Computed values

[r²SCAN] In3N4Y (Pmn21, no. 31): average volume per atom = 15.4 Å3/atom
[r²SCAN] GaHf3N5 (P21/m): average volume per atom = 12.6 Å3/atom
[r2SCAN+rVV10] O7SiTa2 (C2/c, no. 15): E_form = -3.07 eV atom⁻¹
[r2SCANh] F3Fe (I-4, no. 82): net spin moment = 0.00 μB/atom